Compound  Symmetry  System  Functional  Remark  Result
lautite (CuAsS)  Pnma  (001) surface, 10.7 Å film  RPBE  -  density of states within about 0.2 eV of the Fermi energy 0.426 states/eV per atom
NbWGe2Si2  Cm, monoclinic  (010)-oriented surface, 4.9 Å thick film  PBEsol  -  density of states within about 0.2 eV of the Fermi energy 0.551 states/eV per atom
MoPt  -  (100) thin film, approximately 11 Å in thickness, {0001}-oriented in the parent hexagonal frame, rhenium in place of the outermost molybdenum  PBE  -  density of states within about 0.2 eV of the Fermi energy 0.813 states/eV per atom
TiHfCN  R3m, rhombohedral  (11-20)-oriented surface, 7.8 Å thick film  PBEsol  -  density of states within about 0.2 eV of the Fermi energy 0.277 states/eV per atom
InN  -  (110) thin film, about 8 Å thick, with gallium in place of the outermost indium  PBEsol  -  density of states within about 0.2 eV of the Fermi energy 0.272 states/eV per atom
PdNiGeSi  -  (100) thin film, ~8 Å thick, indexed on the ordered crystal's axes, outermost Ge replaced by Pt  optB88-vdW  -  density of states within about 0.2 eV of the Fermi energy 0.542 states/eV per atom
HfTiSe4  C2/m  sheet, 1 layer  PBE+D3(BJ)  doubtful  density of states within about 0.2 eV of the Fermi energy 0.168 states/eV per atom
HfZrN2  C2/m, monoclinic  (010)-oriented surface, 4.8 Å thick film  PBE  -  density of states within about 0.2 eV of the Fermi energy 0.661 states/eV per atom
V4GaS8  F-43m, cubic  (001)-oriented surface, 9.6 Å thick film  r2SCAN  -  density of states within about 0.2 eV of the Fermi energy 0.140 states/eV per atom; near-EF spin polarization -80.55 %; maximum local spin moment 1.456 μB
TaNb2Ru9  P-3m1  (0001) surface, 6.7 Å film  PW91  -  density of states within about 0.2 eV of the Fermi energy 1.288 states/eV per atom
PtNiAl3  P3m1, trigonal  (11-20)-oriented surface, 4.1 Å thick film  WC  doubtful  density of states within about 0.2 eV of the Fermi energy 0.529 states/eV per atom
CaSi  -  (001) film, about 10 Å thick, with Sr for the outermost Ca  PBE  doubtful  density of states within about 0.2 eV of the Fermi energy 0.230 states/eV per atom
PtPdSi  C2/m, monoclinic  -  PBEsol  -  density of states within about 0.2 eV of the Fermi energy 0.312 states/eV per atom
AgPt3Au2  C2  (100) surface, 9.3 Å film  rev-vdW-DF2  -  density of states within about 0.2 eV of the Fermi energy 0.867 states/eV per atom
RhNiAl2  P4/mmm, tetragonal  (110)-oriented surface, 4.1 Å thick film  PBEsol  -  density of states within about 0.2 eV of the Fermi energy 0.543 states/eV per atom
SnCdTe2  R-3m, rhombohedral  -  optB86b-vdW  -  density of states within about 0.2 eV of the Fermi energy 0.259 states/eV per atom; average Fermi velocity 5.774 10⁵ m/s